{"compound": "F-43m BeTe(110) on Pnma Sb2Se3(100)", "method": "r2SCAN+rVV10", "interface separation energy [J/m2]": 0.304, "shortest distance across the interface [angstrom]": 2.32, "interface dipole barrier [eV]": 0.770}